DFT results

- bilayer of GaSe-type GaInS2 (S-In-Ga-S from the bottom) on PtSe2 in AbC AbbA stacking, stacking sequence read from the bottom up, capital letters denote anions, lattice-matched by strain: rev-vdW-DF2 with spin-orbit coupling (remark: not checked against measurements) VBM energy at 0.28 of the way from Γ to K, with the vacuum level above the slab set to zero -5.249 eV, wavefunction weight on layer 1 from the bottom at the valence band edge Ev 83 %, wavefunction weight on layer 2 from the bottom at the valence band edge Ev 17 %, vacuum-aligned CBM at the Gamma point (top-side vacuum reference) -4.372 eV, projected weight of the lowest-energy conduction band state on layer 1 from the bottom 8 %, projected weight of the lowest-energy conduction band state on layer 2 from the bottom 92 %
- a bilayer of GaSe-type Ga2SSe (S-Ga-Ga-Se from the bottom) on H-MoTe2 in AbA BccB stacking, sites lettered from the bottom, anions in capitals, strained to a common lattice: r2SCAN+rVV10 (remark: not checked against measurements) absolute K-point VBM position (referenced to the vacuum above) -4.946 eV, wavefunction weight on layer 1 from the bottom at the valence band edge Ev 100 %, wavefunction weight on layer 2 from the bottom at the valence band edge Ev 0.00 %, K-point conduction-band minimum (CBM) measured from the upper-surface vacuum level -3.902 eV, projected weight of the lowest-energy conduction band state on layer 1 from the bottom 100 %, projected weight of the lowest-energy conduction band state on layer 2 from the bottom 0.00 %
- 6-layer stack of BN in Ab Bc Ab Ca Ab Bc stacking, bottom-up stacking notation, uppercase anions: optB86b-vdW (remark: not checked against measurements) absolute VBM position (referenced to the vacuum above) -5.772 eV, conduction-band minimum (CBM) measured from the upper-surface vacuum level -1.600 eV
- vertically stacked bilayer of SnSSe over SnSe2 (SnSSe ordered S-Sn-Se from below) in AbC AbC stacking, stacking sequence read from the bottom up, capital letters denote anions, lattice-matched by strain: LDA (remark: not checked against measurements) absolute VBM position (referenced to the vacuum above) -5.895 eV, conduction-band minimum (CBM) measured from the upper-surface vacuum level -5.377 eV
- 5-layer MoSe2 in AbA BcB CaC BcB CaC stacking, bottom-up stacking notation, uppercase anions: LDA (remark: not checked against measurements) absolute VBM position (referenced to the vacuum above) -5.215 eV, conduction-band minimum (CBM) measured from the upper-surface vacuum level -4.401 eV
- bilayer of GaSe-type In2SeTe (Se-In-In-Te from the bottom) in AbbA BccB stacking, bottom-up stacking notation, uppercase anions: rev-vdW-DF2 (remark: not checked against measurements) absolute VBM position (referenced to the vacuum above) -5.277 eV, conduction-band minimum (CBM) measured from the upper-surface vacuum level -4.565 eV
- bilayer of GaSe-type In2SSe (S-In-In-Se from the bottom) in AbbA CbbC stacking, bottom-up stacking notation, uppercase anions: HSE06 on r2SCAN+rVV10 geometries (remark: not checked against measurements) VBM energy at 0.19 of the way from Γ to K, with the vacuum level above the slab set to zero -6.211 eV, wavefunction weight on layer 1 from the bottom at the valence band edge Ev 61 %, wavefunction weight on layer 2 from the bottom at the valence band edge Ev 39 %, vacuum-aligned CBM at the Gamma point (top-side vacuum reference) -4.193 eV, projected weight of the lowest-energy conduction band state on layer 1 from the bottom 34 %, projected weight of the lowest-energy conduction band state on layer 2 from the bottom 66 %
- bilayer of WSiGeN4 (N-Ge-N-W-N-Si-N from the bottom) on WSi2N4 in AbBcBbA CbBaBbC stacking, stacking sequence read from the bottom up, capital letters denote anions, lattice-matched by strain: r2SCAN+rVV10 (remark: not checked against measurements) energy of the valence band top at the Gamma point measured from the vacuum level above -4.595 eV, wavefunction weight on layer 1 from the bottom at the valence band edge Ev 98 %, wavefunction weight on layer 2 from the bottom at the valence band edge Ev 2 %, K-point conduction-band minimum (CBM) measured from the upper-surface vacuum level -3.102 eV, projected weight of the lowest-energy conduction band state on layer 1 from the bottom 0.00 %, projected weight of the lowest-energy conduction band state on layer 2 from the bottom 100 %
- antiparallel PbCl2 bilayer built from CdI2-type layers, AbC AcB stacked, bottom-up stacking notation, uppercase anions: rev-vdW-DF2 (remark: not checked against measurements) absolute VBM position (referenced to the vacuum above) -7.509 eV, conduction-band minimum (CBM) measured from the upper-surface vacuum level -4.577 eV
- bilayer of MoSiGeN4 (N-Ge-N-Mo-N-Si-N from the bottom) on WSi2N4 in AbBcBbA BaAcAaB stacking, stacking sequence read from the bottom up, capital letters denote anions, lattice-matched by strain: optB86b-vdW (remark: not checked against measurements) absolute VBM position (referenced to the vacuum above) -4.604 eV, conduction-band minimum (CBM) measured from the upper-surface vacuum level -3.910 eV
- van der Waals bilayer of MoSSe in AbA BcB registry with the S sides of its two S-Mo-Se layers facing each other, under -4% biaxial strain, stacking listed bottom to top, anions in uppercase: rev-vdW-DF2 (remark: not checked against measurements) absolute VBM position (referenced to the vacuum above) -5.149 eV, conduction-band minimum (CBM) measured from the upper-surface vacuum level -4.035 eV
- bilayer of GaSe-type Ga2SeTe (Te-Ga-Ga-Se from the bottom) on ZrSe2 in AbC AccA stacking, stacking sequence read from the bottom up, capital letters denote anions, lattice-matched by strain: LDA (remark: not checked against measurements; rough, as the gap is nearly or fully closed) absolute VBM position (referenced to the vacuum above) -5.183 eV, conduction-band minimum (CBM) measured from the upper-surface vacuum level -5.240 eV
- bilayer of GaSe-type GaInS2 (S-Ga-In-S from the bottom) on ZrS2 in AbC AccA stacking, stacking sequence read from the bottom up, capital letters denote anions, lattice-matched by strain: optB86b-vdW (remark: not checked against measurements) absolute VBM position (referenced to the vacuum above) -6.678 eV, conduction-band minimum (CBM) measured from the upper-surface vacuum level -5.793 eV
- bilayer of GaSe-type Ga2SSe (S-Ga-Ga-Se from the bottom) on GaS in AbbA BccB stacking, stacking sequence read from the bottom up, capital letters denote anions, lattice-matched by strain: HSE06 on r2SCAN+rVV10 geometries (remark: not checked against measurements) VBM energy at 0.14 of the way from Γ to K, with the vacuum level above the slab set to zero -6.220 eV, wavefunction weight on layer 1 from the bottom at the valence band edge Ev 51 %, wavefunction weight on layer 2 from the bottom at the valence band edge Ev 49 %, EC(M) − E_vac,top -3.464 eV, projected weight of the lowest-energy conduction band state on layer 1 from the bottom 58 %, projected weight of the lowest-energy conduction band state on layer 2 from the bottom 42 %
- a bilayer of GaSe-type Ga2SSe (Se-Ga-Ga-S from the bottom) on GaSe-type Ga2SSe (S-Ga-Ga-Se from the bottom) in AbbA BaaB stacking, sites lettered from the bottom, anions in capitals: rev-vdW-DF2 with spin-orbit coupling (remark: not checked against measurements) VBM energy at 0.17 of the way from Γ to K, with the vacuum level above the slab set to zero -6.020 eV, wavefunction weight on layer 1 from the bottom at the valence band edge Ev 50 %, wavefunction weight on layer 2 from the bottom at the valence band edge Ev 50 %, vacuum-aligned CBM at the Gamma point (top-side vacuum reference) -4.407 eV, projected weight of the lowest-energy conduction band state on layer 1 from the bottom 50 %, projected weight of the lowest-energy conduction band state on layer 2 from the bottom 50 %
- SnS-type single-layer SnGeSSe (top sublayer Ge + S, bottom sublayer Sn + Se), polar initial guess, then relaxed: r2SCAN+rVV10 (remark: not checked against measurements) energy of the valence band top at the Gamma point measured from the vacuum level above -5.317 eV, Y-point conduction-band minimum (CBM) measured from the upper-surface vacuum level -3.953 eV